First-principles data

We ran HISS on N substituting for O near the a-HfO₂/a-InGa₃Zn₂O₈ interface (0.6 Å into the amorphous InGa3Zn2O8 from interface 1, at a site bonded to 1 Ga + 1 Hf + 1 Zn) (remark: one site in one model; includes a wider rearrangement of the stack; not converged with the cell's size; the same calculation in HSE06 missed its lab check) and found that its spacing of the (q/q−1) and (q+1/q) charge transition levels, U_eff = ε(q/q−1) − ε(q+1/q), at q = +3 is 0.33 eV, its spacing of the (q/q−1) and (q+1/q) charge transition levels, U_eff = ε(q/q−1) − ε(q+1/q), at q = +2 is 0.44 eV, its spacing of the (q/q−1) and (q+1/q) charge transition levels, U_eff = ε(q/q−1) − ε(q+1/q), at q = +1 is 0.11 eV and its spacing of the (q/q−1) and (q+1/q) charge transition levels, U_eff = ε(q/q−1) − ε(q+1/q), at q = 0 is -0.36 eV.
When SiH₃CH₃* dissociation into SiH₂CH₃* and H* on Si-terminated Mo₃Si(110) with 5.9 preadsorbed I atoms per nm² (1.35 nm² cell) is calculated with rev-vdW-DF2 (remark: this method missed its lab check on clean surfaces' barriers; the layer rearranges into a higher form than its reference, and a lower one may exist; getting through the layer probably has a higher barrier; it binds differently on the clean surface), the transition-state energy relative to that on the clean surface, both referenced to the gas phase is 1.33 eV.
When an added Ni atom in a-ZnSnO₃ (charge +2, Fermi level at mid-gap, mean over cells' lowest sites) is calculated with r2SCAN+rVV10 on r2SCAN geometries (remark: not checked against measurements; a learned potential made the glass), the solution energy relative to bulk Ni is -1.53 eV and the solution energy relative to an isolated Ni atom is -6.38 eV.
We ran rev-vdW-DF2 on the reaction Ti(NH3)Cp2* → Ti(NH2)Cp2* + H* on N/Ti-terminated TiN(100) (remark: this method missed its lab check; the barrier may be far too high, as the path may not begin at the reactant's lowest pose) and found that its activation barrier relative to the adsorbed reactant is 0.78 eV.
We ran r2SCAN ΔSCF on r2SCAN+rVV10 geometries on a C atom (bonded to 3 H and C; one of 4 alike) of intact adsorbed SiH3(NiPr2) on clean RuAl(110) surface (coverage 1.00 per nm²) (remark: not checked against measurements; at best metastable, as a reacted form is lower; the hole is probably overscreened in this small cell) and found that its vacuum-referenced C 1s binding-energy shift (work function of the adsorbate-free surface added) vs. gas-phase SiH₃(NiPr₂) (C bonded to 3 H and C) is -0.69 eV.
We ran PBEsol on r2SCAN+rVV10 geometries on Y substituting for Hf at the 180° domain wall on (010) in ferroelectric orthorhombic (Pca2_1) Hf₀.₅Zr₀.₅O₂ (with the tetragonal pattern kept and the polar layers in register, cations ordered in planes that alternate along c, at -2% biaxial strain across the polar axis, charge -1, defect at (0, 0, 0) of the non-polar parent's cell, one defect per 53 Å² of wall) (remark: not checked against measurements; uncorrected for its images' field, which can attract the wall) and found that its unsigned energy difference of the defect between the two domains is 0.007 eV.
When As replacing O in alpha-gallium(III) oxide [#167] (charge +5, As relaxed off the site, like an interstitial beside a vacancy, no free-carrier scattering, 1e20 defects/cm³) is calculated with r2SCAN + T-matrix and Boltzmann transport (remark: this method missed its lab check on dopants that give free carriers; rough, as a distortion around the defect is nearly unstable), the average phonon-defect relaxation rate 1/τ at 1.5 THz, mass mismatch only is 0.18 ns⁻¹, the average phonon-defect relaxation rate 1/τ at 2 THz, mass mismatch only is 0.61 ns⁻¹, the average phonon-defect relaxation rate 1/τ at 3 THz, mass mismatch only is 4.1 ns⁻¹, the average phonon-defect relaxation rate 1/τ at 4 THz, mass mismatch only is 12 ns⁻¹, the average phonon-defect relaxation rate 1/τ at 6 THz, mass mismatch only is 18 ns⁻¹ and the average phonon-defect relaxation rate 1/τ at 8 THz, mass mismatch only is 18 ns⁻¹.
We ran r2SCAN molecular dynamics on the recoil ejection of S from the surface of initially clean Mo(100) with 7.6 S atoms added per nm² (kick along the outward normal to the S atom, which has 5 S-Mo bonds to the surface and is outermost, 0.79 nm² cell at 0 K, one trajectory after a recoil of 5.938 eV) and found that its peak restoring force on S is 3.24 eV/Å, its displacement of S along the outward surface normal at the maximum restoring force is 1.06 Å, its outgoing angle θ_out measured from the normal as the S gets clear of the surface is 0 deg, its tangential kinetic energy of the sulfur atom as it breaks free of the surface is 0.00 eV, its slab kinetic energy at the moment of S escape is 0.50 eV and its max atomic displacement (slab atoms, at the time of S escape) is 0.21 Å.
When the etch step (*O)3SiCl + HCl(g) + H2O(g) → (*O)2SiCl2 + *OH + H2O(g) (HCl breaking the Si-O back bond, with H2O as the proton's relay) on α-cristobalite SiO₂(101) surface with 4.9 single silanols/nm² (1.63 nm² cell) is calculated with r2SCAN+rVV10 (remark: so low a frequency is only rough), the lower limit on the imaginary-mode frequency ν_i at the saddle point is 193 1/cm.
When Cl replacing P in indium(III) phosphide (neutral, Cl relaxed off the site, like an interstitial beside a vacancy) is calculated with r2SCAN + T-matrix and Boltzmann transport (remark: this method missed its lab check; rough, as an atom is too loosely held to be harmonic), the defect density threshold for 10% suppression of κ_ph at T = 300 K is 4.7e+17 cm^-3 and the defect density threshold for 50% suppression of κ_ph at T = 300 K is 1.1e+19 cm^-3.
When a shorted capacitor of wurtzite Al0.67Sc0.33N (0001) between Pt(111) electrodes (8 cation planes thick, ordered alloy with zigzag chains of the rarer cation, fcc Pt strained to fit the film, abrupt single-domain model, polarized from bottom to top, with one added H atom in the layer of cation plane 2 from the bottom, one per 55 Å², neutral cell, planes counted from the interface that the polarization points away from) is calculated with r2SCAN+rVV10 (remark: not checked against measurements), the layer-resolved defect-induced band shift vs. E_F (cation layer 7) is -0.12 eV and the layer-resolved defect-induced band shift vs. E_F (cation layer 8) is -0.06 eV.
We ran r2SCAN+rVV10 on pyridine adsorbed on bare diamond(100), with symmetric dimers (2×1) (coverage 0.99 per nm², intact) and found that its distortion energy of the surface on adsorption is 2.33 eV, its distortion energy of the adsorbate, E_dist,ads is 6.35 eV, its interaction energy of the deformed adsorbate and surface is -14.53 eV and its nonlocal correlation contribution to the adsorption energy (dispersion) is -0.58 eV.
When Y replacing Zr in HZO [#7] (net spin 2 μB at charge +1 and 1 μB at charge 0) is calculated with HSE06 hybrid DFT (remark: the same atoms are lower as another defect; such values missed their lab check), the effective harmonic phonon energy of the q = +1 potential energy curve in the +1/0 configuration coordinate diagram is 29 meV, the E(q = 0, R_eq of q = +1) − E(q = 0, R_eq of q = 0) is 1.23 eV, the HR factor, q = 0, starting at the q = +1 geometry is 32, the effective harmonic phonon energy of the q = 0 potential energy curve in the +1/0 configuration coordinate diagram is 33 meV and the 0 K emission peak width (FWHM) for capture of a CBM electron by the +1 charge state is 0.54 eV.
When a shorted capacitor of polar (Pca21) ZrO2 (001) between Mo(110) electrodes (8 cation planes thick, bcc Mo strained to fit the film, abrupt single-domain model, polarization counted from cubic fluorite, with 1 O removed for each outermost cation at its top interface, polarized toward the top interface) is calculated with TASK on r2SCAN+rVV10 geometries (remark: not checked against measurements), the out-of-plane E-field in the film (negative if depolarizing) is -5.8 MV/cm.
When an H atom (neighbours Ga at 1.57 Å (which has 3 O), Ga at 2.02 Å (4 O); nearest O at 2.36 and 2.63 Å) at an O vacancy holding one H (charge +1; as H on metal; the missing O was bonded to 1 In and 2 Ga; nearest metals Ga at 1.7 Å, Ga at 2.1 Å, In at 2.5 Å, Ga at 3.0 Å and Zn at 3.6 Å) in amorphous phase of In-Ga-Zn-O with 3:2:1 cation stoichiometry is calculated with r2SCAN meta-GGA (remark: such values missed their lab check, which had only other elements; a learned potential made the glass), the quadrupolar coupling C_Q(²H) is 0.088 MHz and the EFG asymmetry parameter η is 0.10.
We ran transition-state theory on HSE06-D3(BJ)//r2SCAN+rVV10 on the reaction O-In(acac)2* + H2O → O-In(OH)(acac)* + Hacac (co-reactant's ligand exchange; following O-H* + In(acac)3 → O-In(acac)2* + Hacac; the grafted In is bonded to one O and one OH of the surface) on hydroxylated wurtzite ZnO(0001) with 5.6 bridging OH/nm² (1.08 nm² cell) (remark: r2SCAN+rVV10 missed its lab check on barriers; a lower path may exist; the polar slab has an unscreened field; the products lie above the transition state) and found that its log rate (base 10, s⁻¹ per free site) with the gas at 1 Torr as the initial state, at 200 °C is 1.7, its log rate (base 10, s⁻¹ per free site) with the gas at 1 Torr as the initial state, at 300 °C is 1.7, its log rate (base 10, s⁻¹ per free site) with the gas at 1 Torr as the initial state, at 400 °C is 1.7, its lg(k/s⁻¹), intermediate → TS, at 100 °C is -0.2, its lg(k/s⁻¹), intermediate → TS, at 200 °C is 2.7 and its lg(k/s⁻¹), intermediate → TS, at 300 °C is 4.6.
We ran r2SCAN ΔSCF on r2SCAN+rVV10 geometries on an N atom (in C4H12HfN2; bonded to 2 C and Hf, and to Zr of the surface) of the adsorbed product of the step O-H* + O-Hf(NMe2)3* → (O)2Hf(NMe2)2* + HNMe2 (earlier: Hf(NMe2)4 binds at O-H and loses NMe2 as HNMe2) on (1̄11)-oriented monoclinic ZrO₂ after surface hydroxylation (4.5 × 10¹⁴ OH/cm² in bridging sites) (coverage 0.75 per nm²) (remark: not checked against measurements; the product may have lower forms) and found that its N 1s BE shift from N attached to 2 C and one Hf in TDMAHf vapor is -0.37 eV, its initial-state term of ΔE_B(N 1s), referenced to N coordinated to 2 C and Hf in the free Hf(NMe₂)₄ molecule is 0.74 eV and its core-hole screening contribution to the N 1s core-level shift with respect to N bound to 2 C and Hf in gas-phase TDMAH is -1.11 eV.
We ran ωB97M-V/C-PCM//B3LYP-D4 on the Si-Si bond of SiHF-Si on an edge of an H-terminated ten-atom silicon cluster (a (100) surface model), oxidized by H₂O₂ in the presence of HCl in water (3 further explicit waters, etchant at 1 mol/L, its parts already together, one-step oxidation) (remark: this method missed its lab check; the change with temperature is unreliable) and found that its lg(k/s⁻¹) per bond from Eyring theory at 80 °C and c(preassociated etchant) = 1 mol/L is -2.8.
When substitutional Cl on one Se site with an adjacent Se vacancy on the opposite side of free-standing monolayer 2H-MoSe₂ is calculated with rev-vdW-DF2 (remark: not checked against measurements), the E_f(q = 0), Cl₂ gas and solid Se references is 2.77 eV.
When a Zn atom (bonded to 5 O; to 6 O without the defect; 2.34 Å from the defect) at an O vacancy (charge 0; the missing O was bonded to 2 Ga and 1 Zn; nearest metals Ga at 1.5 Å, Ga at 1.5 Å, Zn at 2.3 Å, Ga at 2.9 Å and Ga at 3.3 Å) in amorphous gallium-zinc oxide (2:1 Ga:Zn) is calculated with HSE06 on r2SCAN geometries (remark: such values missed their lab check; a learned potential made the glass), the ⁶⁷Zn quadrupole coupling constant (C_Q) is 15.1 MHz.
When an O atom (bonded to 1 Zr at 2.02 Å and 3 Ti at 2.09 to 2.11 Å; 3.0 Å from the defect's centre; 1.1 Å outside the electrode's outer plane that the polarization points towards) at interstitial N (1.4 Å outside the electrode's outer plane that the polarization points towards) in a stack of TiN(111)/orthorhombic Hf₀.₅Zr₀.₅O₂/TiN(111) stack is calculated with PBEsol ΔSCF on r2SCAN geometries (remark: atoms' shifts narrowly missed their lab check; one small model of the interface; the stack's own moments are left out), the O 1s core-level shift (CLS) referenced to the same atom in the defect-free cell is -0.09 eV, the O 1s core-level shift in the initial-state approximation, with respect to the same atom in the absence of the defect is -0.13 eV and the final-state component of the O 1s CLS vs. the same atom in the defect-free cell is 0.04 eV.
We ran ωB97X-D3(BJ) on gaseous VO(CH3CH(CH3)O)Cl2 and found that its μ_tot is 4.12 D.
When the band of the bend of OH bonded to Si (7 modes per cell) at the reacting site before the step O-H* + Hf(NMe2)4 → O-Hf(NMe2)3* + HNMe2 on 4H-SiC(0001) with one Si–OH bond at every outermost Si atom (1.0 nm² cell) is calculated with rev-vdW-DF2 (remark: an idealized termination), the harmonic vibrational frequency (intensity-weighted average) is 1026 1/cm.
When a Si vacancy near the interface of SiO2 on Si0.75Ge0.25(001) strained to Si (5.0 Å into the Si0.75Ge0.25 from interface 1, at a site bonded to 1 Ge + 3 Si, Fermi level at the VBM of Si0.75Ge0.25, against Si) is calculated with HSE06 hybrid DFT (remark: one site in one model; not converged with the cell's size; not checked against measurements), the defect formation energy in charge state +1 is 3.47 eV and the defect formation energy in charge state -1 is 3.77 eV.
We ran all-electron r2SCAN ΔSCF on r2SCAN+rVV10 geometries on an F atom (bonded to F; one of 2 alike) of gaseous fluorine (F2) (isolated molecule) and found that its chemical shift ΔE_b of the fluorine 1s binding energy relative to fluorine bonded to hydrogen in HF vapour is 2.37 eV.
We ran r2SCAN meta-GGA on InGaZnO₄ (R3m) doped with yttrium to 7.7×10²⁰ atoms/cm³ (6.25% of the indium sites) (crystal with Ga and Zn in separate layers, periodic array of neutral dopants, at the undoped r2SCAN lattice, site symmetry 3m) (remark: not checked against measurements) and found that its average bond length around Y is 2.270 Å, its smallest interatomic separation between Y and its nearest neighbors (NN) is 2.252 Å, its d_max(Y–NN) is 2.288 Å, its Y off-center displacement is 0.16 Å and its average first-nearest-neighbor (1NN) distance at the host site prior to substitution is 2.188 Å.
We ran optB88-vdW//rev-vdW-DF2 on the reaction SiH2I2* → SiHI2* + H* on Ni-terminated δ-Ni2Si(100) (axes b < a < c) precovered with 22.9 Ni per nm² (1.05 nm² cell) (remark: not checked against measurements; it may split as it lands; an adsorbed state may be short-lived) and found that its ΔE_rxn (species adsorbed separately) is -1.63 eV.
When Rh replacing Os in cubic AlOs [#221] is calculated with RPBE on r2SCAN geometries (remark: not checked against measurements), the defect formation energy of dissolved Rh, chemical potentials fixed by bulk Rh and bulk Os is -1.38 eV.
When the reaction HBr(g) → HBr(surface, split or whole) on HBr/GaAs(110) (4.4 molecules nm⁻² adsorbed on the clean surface) (1.35 nm² cell) is calculated with r2SCAN+rVV10 (remark: this method missed its lab check on metals), the avg. reaction energy, zero to current coverage is -1.65 eV and the ΔE_r averaged over the coverage interval starting at 2.2 nm⁻² and ending at this coverage is -1.73 eV.
We ran BEEF-vdW on rev-vdW-DF2 geometries on an ordered monolayer of the carboxylic acid C13H26O2 (R-COOH → RCOO* + ½ H2, R = dodecyl) on bare (111)-oriented aluminum surface (3.63 molecules per nm², 1 per cell) (remark: this kind of calculation missed its lab check; such changes were mostly too negative; a thicker slab binds a little more weakly) and found that its WF shift vs. uncoated substrate is -1.42 eV.
We ran RPBE//rev-vdW-DF2 on the reaction TaH3Cp2(g) + Si2Cl6(g) + 19/6 H2(g) → TaSi2(s) + 10/3 CH3CCH(g) + 6 HCl(g) (remark: this method missed its lab check, putting depositions too far uphill) and found that its electronic energy of reaction is 6.90 eV, its free energy of reaction, ΔG_r, at 200 °C and a partial pressure of 1 bar for each gas is 3.33 eV, its free energy of reaction, ΔG_r, at 300 °C and a partial pressure of 1 bar for each gas is 2.58 eV and its free energy of reaction, ΔG_r, at 400 °C and a partial pressure of 1 bar for each gas is 1.85 eV.
When the metal atom (of those within 4 Å) whose 1s level changes most at an O vacancy (charge +2) in amorphous phase of In-Ga-Zn-O with 1:1:4 cation stoichiometry is calculated with r2SCAN ΔSCF (remark: not checked against measurements; a learned potential made the glass; without the cell's charged background, about 0.2 eV higher per unit of positive charge; some sites include a lasting rearrangement of the glass), the mean In 3d core-level binding-energy shift over 6 In sites (relative to the In mean in the defect-free film) is 0.43 eV, the In 3d BE shift vs. the defect-free film's In mean (lowest of 6 In sites) is 0.23 eV, the maximum ΔE_B(In 3d) over 6 In-occupied sites, referenced to the mean for In in the defect-free film is 0.60 eV, the mean Zn 2p core-level binding-energy shift over 17 Zn sites (relative to the Zn mean in the defect-free film) is 0.71 eV, the Zn 2p BE shift vs. the defect-free film's Zn mean (lowest of 17 Zn sites) is -0.13 eV and the maximum ΔE_B(Zn 2p) over 17 Zn-occupied sites, referenced to the mean for Zn in the defect-free film is 1.13 eV.